Calculations on an In atom (bonded to 6 O; 3.69 Å from the defect) at an O vacancy holding two H (charge +2; as one H on metal and a hydroxyl; the missing O was bonded to 2 In and 2 Ga; nearest metals Ga at 2.0 Å, In at 2.2 Å, Ga at 2.2 Å, In at 2.7 Å and Ga at 3.4 Å) in amorphous In-Ga oxide (In:Ga = 3:1) with LAK on r2SCAN geometries (remark: such values missed their lab check, which had only other elements; a learned potential made the glass) yield a ¹¹⁵In NQCC (C_Q) of -254 MHz.
Calculations on an In atom (bonded to 5 O; 3.63 Å from the defect) at an O vacancy (charge +2; the missing O was bonded to 3 In; nearest metals In at 2.2 Å, In at 2.2 Å, In at 2.7 Å, In at 3.4 Å and In at 3.6 Å) in a-InGaZnO (In:Ga:Zn = 3:1:1) with LAK on r2SCAN geometries (remark: such values missed their lab check, which had only other elements; a learned potential made the glass; includes a lasting rearrangement of the glass) yield a ¹¹⁵In NQCC (C_Q) of 289 MHz.
With r²SCAN, we obtain for an In atom (with a share of the trapped electrons; neighbours O at 2.15, 2.15, 2.27 and 2.45 Å; nearest metal In at 2.97 Å; 3.25 Å from the defect) at interstitial H (charge -1; as a hydroxyl; nearest metals Ga at 2.4 Å, In at 2.6 Å, In at 2.7 Å, Ga at 2.7 Å and Ga at 2.9 Å) in low-density amorphous InGaZnO4 (5.53 g/cm³) (remark: such values missed their lab check, which had only other elements; a learned potential made the glass; metals trap two of the electrons, and in HSE06 such forms are almost never as stable as charge +1) a ¹¹⁵In NQCC (C_Q) of -233 MHz and an EFG asymmetry parameter η of 0.67.
Calculations on an In atom (bonded to 6 O; 3.84 Å from the defect) at an O vacancy holding one H (charge +1; as H on metal; the missing O was bonded to 3 In; nearest metals In at 1.9 Å, In at 2.3 Å, In at 2.4 Å, In at 3.4 Å and In at 4.0 Å) in In2O3 in the amorphous phase with r²SCAN (remark: such values missed their lab check, which had only other elements; a learned potential made the glass) yield a ¹¹⁵In NQCC (C_Q) of -193 MHz and an EFG asymmetry parameter η of 0.57.
Calculations on an In atom (bonded to 4 O; to 5 O without the defect; 3.07 Å from the defect) at an O vacancy holding one H (charge +1; as H on metal; the missing O was bonded to 4 In; nearest metals In at 2.2 Å, In at 2.2 Å, In at 2.5 Å, In at 3.1 Å and Zn at 3.4 Å) in a-InGaZnO (In:Ga:Zn = 10:1:1) with LAK on r2SCAN geometries (remark: such values missed their lab check, which had only other elements; a learned potential made the glass) yield a ¹¹⁵In NQCC (C_Q) of -336 MHz.
Calculations on an In atom (bonded to 5 O at 2.07 to 2.13 Å) in a-InGaZnO (In:Ga:Zn = 2:1:2) (melt-quench model no. 4, without defects) with HSE06 on r2SCAN geometries (remark: such values missed their lab check, which had only other elements; a learned potential made the glass) yield a ¹¹⁵In NQCC (C_Q) of 217 MHz.
Calculations on an In atom (with a share of the trapped electrons; neighbours O at 2.08, 2.26, 2.32 and 2.40 Å; nearest metal Zn at 2.64 Å; 3.47 Å from the defect) at interstitial H (charge -1; as a hydroxyl; nearest metals Zn at 2.3 Å, Zn at 2.4 Å, In at 2.5 Å, Ga at 2.6 Å and Ga at 2.8 Å) in a-InGaZnO (In:Ga:Zn = 1:1:2) with HSE06 on r2SCAN geometries (remark: such values missed their lab check, which had only other elements; a learned potential made the glass; it may ionize in a larger cell; metals trap two of the electrons, and in HSE06 such forms are almost never as stable as charge +1) yield a ¹¹⁵In NQCC (C_Q) of -435 MHz and an EFG asymmetry parameter η of 0.49.
Calculations on an In atom (with a share of the trapped electrons; neighbours O at 2.07, 2.18, 2.29 and 2.46 Å; nearest metal In at 2.87 Å; 3.53 Å from the defect) at interstitial H (charge -1; as a hydroxyl; nearest metals Zn at 2.6 Å, In at 2.8 Å, In at 2.9 Å, In at 3.1 Å and In at 3.1 Å) in a-InGaZnO (In:Ga:Zn = 5:1:3) with LAK on r2SCAN geometries (remark: such values missed their lab check, which had only other elements; a learned potential made the glass; metals trap two of the electrons, and in HSE06 such forms are almost never as stable as charge +1; includes a lasting rearrangement of the glass) yield a ¹¹⁵In NQCC (C_Q) of 277 MHz and an EFG asymmetry parameter η of 0.60.
With HSE06 on r2SCAN geometries, we obtain for an In atom (bonded to 6 O at 2.16 to 2.26 Å) in amorphous In-Ga-Zn oxide (In:Ga:Zn = 2:1:1) (defect-free, quenched sample 6) (remark: such values missed their lab check, which had only other elements; a learned potential made the glass) a ¹¹⁵In NQCC (C_Q) of 146 MHz.
With r²SCAN, we obtain for an In atom (bonded to 5 O at 2.04 to 2.47 Å) in amorphous In-Ga-Zn oxide (In:Ga:Zn = 4:1:1) (defect-free, quenched sample 2) (remark: such values missed their lab check, which had only other elements; a learned potential made the glass) a ¹¹⁵In NQCC (C_Q) of 264 MHz and an EFG asymmetry parameter η of 0.66.
With r²SCAN, we obtain for an In atom (bonded to 6 O at 2.05 to 2.25 Å) in amorphous ternary oxide containing indium and gallium in a mole ratio of 1 to 1 (melt-quench model no. 1, without defects) (remark: such values missed their lab check, which had only other elements; a learned potential made the glass) a ¹¹⁵In NQCC (C_Q) of -251 MHz and an EFG asymmetry parameter η of 0.26.
With HSE06 on r2SCAN geometries, we obtain for an In atom (bonded to 6 O at 2.09 to 2.39 Å) in a-InGaZnO (In:Ga:Zn = 2:2:1) (melt-quench model no. 6, without defects) (remark: such values missed their lab check, which had only other elements; a learned potential made the glass) a ¹¹⁵In NQCC (C_Q) of 235 MHz.